DFT results

nitrate of soda (P-1, #2) by DFT (r2SCAN) -> theoretical density 2.22 g cm⁻³, cohesive energy per atom 3.85 eV atom⁻¹; vs lab value: NaNO3 (R-3c): cohesive energy 1795.4 kJ/mol, or 3.7216 eV per atom (enthalpy of atomisation at 298.15 K); NaNO3 (soda nitre, R-3c): density 2.3 g/cm³
Ag2VO4 (C2/m) by hybrid DFT (HSE06) -> calculated smallest direct gap 1.16 eV